{"compound": "MnCu3KS4", "space_group": "#215", "system": "+1.5% biaxial strain in the (001) plane", "method": "LDA", "calculated band gap [eV]": 0.00}
{"compound": "ordered W0.5Mo0.5S1.25Se0.75", "system": "two-dimensional (2D) nanosheet, +1.2% uniaxial strain in its plane, at right angles to a shortest lattice vector", "method": "optB88-vdW", "calculated band gap [eV]": 1.51}
{"compound": "MnMgOS", "space_group": "#8", "method": "PBEsol+U", "calculated band gap [eV]": 0.52}
{"compound": "CdSiCS", "space_group": "P3m1", "method": "PBEsol", "calculated band gap [eV]": 0.55}